Simulation summary

AgAl3 (Cmmm), on the lattice of CuAl3 by AM05 → density of states within about 0.2 eV of the Fermi energy 0.344 states/eV per atom
SnBiSbTe4, 2D sheet, +1% biaxial strain in its plane by PBEsol → ionization energy 5.07 eV
tetragonal hafnium zirconate (P-4m2), -1.6% biaxial strain in the (001) plane by PBE → volume 11.1 A^3/atom
CsCuCl2 (Cmcm) by PBEsol → E_form -1.23 eV atom⁻¹
TaNbRu6 (P4/mmm), +0.8% biaxial strain in the (001) plane by LDA → volume 14.0 A^3/atom
tetragonal Ba2RuPbO6 (P4/mmm), +3.6% uniaxial strain along [100], other dimensions held by PBEsol → average nearest-neighbour interatomic distance 2.207 Å, distance from barium to the closest atom in its first coordination shell 2.879 Å, largest Ba–ligand distance in the first coordination shell 3.100 Å
trigonal MnZn4S5 (P3m1), P3m1 order with 20% unlike pairs by PBE → lattice parameter a 3.867 Å, length of lattice vector c 31.75 Å, density 3.852 g/cc, average nearest-neighbour interatomic distance 2.364 Å
tetragonal RuPdGe (P4/nmm), +3% biaxial strain in the (001) plane by AM05 → density of states within about 0.2 eV of the Fermi energy 1.291 states/eV per atom, maximum site-projected spin moment 0.000 μB
InAlSb2 (P-4m2), at 2 GPa by LDA → calculated E_g 0.77 eV
L12 FePt3 by PBEsol (remark: not the ground state) → c44 121.7 GPa, maximum site-projected spin moment 3.191 μB, Voigt-Reuss-Hill Poisson ratio ν_VRH 0.329, longitudinal sound velocity v_l (polycrystalline) 4.599 km/s, aggregate shear-wave velocity V_S 2.320 km/s, Debye characteristic temperature from elastic data 318.7 K [experiment: ordered moment = 3.3 μB (for Fe)]
triclinic Si2As3PO14 (P1) by HSE06+D3(BJ) → calculated direct band gap 4.671 eV
cubic YHF (F-43m), at 12 GPa by r²SCAN → density of states within about 0.2 eV of the Fermi energy 0.349 states/eV per atom, avg. Fermi velocity v_F 4.950 10⁵ m/s
orthorhombic ScPb2SbO6 (Imm2), -2.4% biaxial strain in the (100) plane by LDA → hole effective mass (harmonic mean over directions) 0.571 m_0, strain energy 12.57 meV atom⁻¹, mean biaxial stress (tension positive) -6.656 GPa
tetragonal SrNaInHg (P4/nmm) by PBE → E_form -0.32 eV atom⁻¹
tetragonal AuBiO2 (P4mm) by r²SCAN → E_form -0.35 eV atom⁻¹
SnS, sheet, +3% biaxial strain in its plane by PBE → E_vac − E_CBM 3.26 eV